Calculations on CsGeIBr2 [P4/mmm, #123] with DFT (r2SCAN) yield an average electron effective mass of 0.09 m0. With DFT (LDA), we obtain for ordered WSe1.75Te0.25 [Cm, #8] (remark: doubtful: the k-points may have missed a band edge, or a crossing of bands) an average electron effective mass of 0.44 m0. With DFT-PBEsol, we obtain for ordered BaSi0.5Ge0.5F6 [C2/m, #12] an average electron effective mass of 0.90 m0. Calculations on orthorhombic MgSiN2 [Pna21] (+1% biaxial strain in the (010) plane) with DFT (LDA) yield an average electron effective mass of 0.37 m0. With DFT-PBE, we obtain for ordered CuIn0.5Ga0.5O2 [P2/m, #10] an average electron effective mass of 0.46 m0. Calculations on Si6Ge5Sn [P3m1, #156] with DFT (r2SCAN) yield an average electron effective mass of 0.28 m0. With vdW-DF2, we obtain for ordered W0.5Mo0.5O3 [Amm2, #38] (P = 1.5 GPa) an average electron effective mass of 0.45 m0. Calculations on K2NbSbO6 [Fm-3m] with DFT-PBE yield an average electron effective mass of 0.34 m0. With DFT-PBEsol, we obtain for Pb3HfTi2O9 [Cmmm, #65] an average electron effective mass of 0.71 m0. Calculations on Pb2BiTaO6 [Fm-3m, #225] with DFT-PBE yield an average electron effective mass of 0.33 m0. With DFT (LDA), we obtain for ordered In0.125Ga0.875Se0.875S0.125 [P3m1, #156] (strained +1.5% in shear between [1-100] and [0001]) an average electron effective mass of 0.11 m0. Calculations on In2AsAlN4 [I-4, #82] with DFT-PBEsol (remark: doubtful: the gap is so narrow that the bands may be inverted) yield an average electron effective mass of 0.55 m0.